Simulation summary

compound & symmetry & case & theory & remark & ionization potential [eV] \\
\hline
CdGaSbTe & No. 160 & (112̄0) surface, 8.8 Å thin film & HSE06 & - & 5.33 \\
MgSn₅Te₆ & No. 12 & (010) surface, 19.8 Å thin film & r2SCAN & - & 4.64 \\
SnPtO₄ & No. 109 & (110) surface, 9.3 Å thin film & HISS+SOC & - & 8.70 \\
Pb₃CdSSe₃ & - & neutral Se_S in a sheet, 32 atoms per supercell & HISS & doubtful & 5.04 \\
AlBAs2 & R3m & (11-20) surface, 7.3 Å film & LDA & - & 5.36 \\
W₂Mo₃S₉Se & - & ultrathin sheet & HSE06 & doubtful & 6.09 \\
GeSi₂ & No. 141 & (110) surface, film thickness: 9.6 Å, termination: H & HISS & - & 5.59 \\
In₅GaSb₆ & No. 5 & (100) surface, 13.7 Å thin film & r²SCAN+D4 & - & 4.70 \\